{"formula": "Cu-doped Σ5 (210)[001] symmetric tilt grain boundary in fcc Rh", "case": "1.24 at/nm² of solute", "xc": "r2SCAN", "remark": "this method missed its lab check", "lowest segregation energy E_seg,min with respect to the most stable solute site in bulk Rh (negative if bound) [eV]": -0.21}